DFT results

According to r2SCAN, Ba3Pd7Ga2 in R-3m has a mean interband ε2 from 800 to 2500 nm of 27. At the r2SCAN level, Nb2NiB2 in Cmmm shows a mean interband ε2 from 800 to 2500 nm of 34. At the r2SCAN level, LaIrSn in P-62m shows a mean interband ε2 from 800 to 2500 nm of 22. At the r2SCAN level, YAm2O6 in Immm shows a mean interband ε2 from 800 to 2500 nm of 8.2. At the r2SCAN level, CaRhB4 in Cmmm shows a mean interband ε2 from 800 to 2500 nm of 10. At the r2SCAN level, Ba2PdGa4Ge3 in P-4m2 shows a mean interband ε2 from 800 to 2500 nm of 37. According to r2SCAN, Mg2AgAu5 in I4/mmm has a mean interband ε2 from 800 to 2500 nm of 15. According to r²SCAN+rVV10, YCoB in P4/nmm has a mean interband ε2 from 800 to 2500 nm of 20. At the r2SCAN level, NiRh2Cu in P4mm shows a mean interband ε2 from 800 to 2500 nm of 92. According to r2SCAN, La3AgAl3Si2 in P-62m has a mean interband ε2 from 800 to 2500 nm of 34. At the r2SCAN level, Ag2Au4Zn5 in C2/m shows a mean interband ε2 from 800 to 2500 nm of 60. At the r2SCAN level, Cu3Au4Al in I4/mmm shows a mean interband ε2 from 800 to 2500 nm of 18. At the r2SCAN level, Sc4IrCu3 in R-3m shows a mean interband ε2 from 800 to 2500 nm of 26. At the r2SCAN level, NiGe2P3 in Imm2 shows a mean interband ε2 from 800 to 2500 nm of 15. According to r²SCAN+rVV10, SrPtBi in P-6m2 has a mean interband ε2 from 800 to 2500 nm of 11. According to r2SCAN, Rh5Ge2As in Pbam has a mean interband ε2 from 800 to 2500 nm of 42. At the r2SCAN level, Heusler CeAu2In shows a mean interband ε2 from 800 to 2500 nm of 46. According to r2SCAN, ZrRhPtAu in Pmmm has a mean interband ε2 from 800 to 2500 nm of 14. At the r²SCAN+rVV10 level, La4SnS3 in I4/mmm shows a mean interband ε2 from 800 to 2500 nm of 8.6. According to r2SCAN, Hf4AuSiC2 in P-6m2 has a mean interband ε2 from 800 to 2500 nm of 39. According to r2SCAN, Hf3RuAl3Si2 in P-62m has a mean interband ε2 from 800 to 2500 nm of 31. At the r2SCAN level, Sr4AuN in I4_1/a shows a mean interband ε2 from 800 to 2500 nm of 19. According to r2SCAN, CoGaSn2Te in P4/mmm has a mean interband ε2 from 800 to 2500 nm of 11. At the r²SCAN+rVV10 level, Sr3Au4Bi2 in C2/m shows a mean interband ε2 from 800 to 2500 nm of 15. According to r2SCAN, Zr2Ru12Si7 in P-6 has a mean interband ε2 from 800 to 2500 nm of 46. According to r2SCAN, NiPt3 in Cmmm has a mean interband ε2 from 800 to 2500 nm of 57. According to r2SCAN, PtCu3Au4 in C2/m has a mean interband ε2 from 800 to 2500 nm of 34. At the r2SCAN level, Ca2InSn in P2_1/m shows a mean interband ε2 from 800 to 2500 nm of 8.7. According to r2SCAN, NbNiCu in P6/mmm has a mean interband ε2 from 800 to 2500 nm of 34. At the r2SCAN level, ZrTi4N6 in Cmcm shows a mean interband ε2 from 800 to 2500 nm of 15. According to r2SCAN, NbVSi in Pnma has a mean interband ε2 from 800 to 2500 nm of 42. According to r2SCAN, ordered RhIn0.75Ga0.25 in P4/mmm has a mean interband ε2 from 800 to 2500 nm of 25.